When Co3Au3Ag2 in #6 (at the lattice parameters of Co3Au3In2) is calculated with PBEsol, the calculated band-gap energy is 0.00 eV. We ran LDA on Ba5Sb2OSe in #123 and found that its calculated band-gap energy is 0.52 eV. When W2CoAl3 in R-3m is calculated with rSCAN, the calculated band-gap energy is 0.00 eV. When RbHgNO3Cl2 in P63/mmc (on the lattice of CsHgNO3Cl2) is calculated with CAM-B3LYP, the calculated band-gap energy is 8.24 eV. When Pt3Ag7 in C2/m is calculated with HSE06, the calculated band-gap energy is 0.00 eV. When ordered Sn0.25Ge0.5Si0.25C in #121 is calculated with HSE06, the calculated band-gap energy is 2.25 eV. We ran TASK on Ga6AsSb5 in #25 and found that its calculated band-gap energy is 0.68 eV. We ran HSE06 on Nb3Mo2Cu in #123 and found that its calculated band-gap energy is 0.00 eV. When Zr3Se2 in #139 is calculated with MS-PBEl, the calculated band-gap energy is 0.00 eV. We ran SCAN on TiC in #194 and found that its calculated band-gap energy is 0.00 eV. We ran HSE06 on Pt8Al in I4/mmm and found that its calculated band-gap energy is 0.00 eV. We ran HISS on VCoGe2 in #129 (biaxially strained by +1% in the (001) plane, cell otherwise fixed) and found that its calculated band-gap energy is 0.00 eV. We ran OFR2 on Ba2CuPd3Zn4 in C222 and found that its calculated band-gap energy is 0.00 eV. When ordered Sr0.5Ca1.5RhAgN in #69 is calculated with HSE06, the calculated band-gap energy is 0.00 eV. When Zr6TiV3Ag2 in #25 is calculated with PBEsol (remark: doubtful), the calculated band-gap energy is 0.00 eV. We ran HSE06 on Si5Ge6C in #156 (+1.5% [0001] uniaxial strain, lateral dimensions fixed) and found that its calculated band-gap energy is 0.00 eV. We ran HSE06 on MgSc2HfN4 in #10 and found that its calculated band-gap energy is 0.75 eV. When ZrNi4In in #216 is calculated with HSE06, the calculated band-gap energy is 0.00 eV. We ran sX-LDA on CuAgAl2Te4 in #39 and found that its calculated band-gap energy is 0.71 eV. When La5Cd2Sn in #140 (biaxially strained by -3.6% in the (001) plane, cell otherwise fixed) is calculated with HSE06, the calculated band-gap energy is 0.00 eV. We ran HSE06 on AgBaCoH6 in #216 and found that its calculated band-gap energy is 4.22 eV. When Mo3Co4Sn2 in #164 ([1-100], [0001] shear strain component = +1.12%) is calculated with WC, the calculated band-gap energy is 0.00 eV. When SrMoF6 in R-3m is calculated with r2SCAN+rVV10, the calculated band-gap energy is 0.00 eV. We ran PBEsol+SOC on VSb3Te8 in #166 and found that its calculated band-gap energy is 0.00 eV. When B2PAs in #160 (ε_biax = -1.2% in the (10-10) plane) is calculated with HSE06, the calculated band-gap energy is 1.63 eV. We ran HSE06+D3(BJ) on C6H10INO2 in P-1 (at 4 GPa) and found that its calculated band-gap energy is 5.01 eV. When Ag3Ru4 in #166 is calculated with TM, the calculated band-gap energy is 0.00 eV. We ran MN15-L on 10H-SiC in #156 and found that its calculated band-gap energy is 2.32 eV. In the lab, SiC (phase not stated) shows a band gap of 3.26 eV. We ran LDA on CsTlIn2ICl3 in #1 (P1-type order, 45% pairs of dissimilar atoms) and found that its calculated band-gap energy is 2.24 eV. When CrMoN2 in #123 is calculated with PBEsol, the calculated band-gap energy is 0.00 eV. We ran HSE06 on Mg4SnSe5 in #166 and found that its calculated band-gap energy is 1.39 eV. We ran r2SCAN on Pd4Cu5 in C2/m and found that its calculated band-gap energy is 0.00 eV.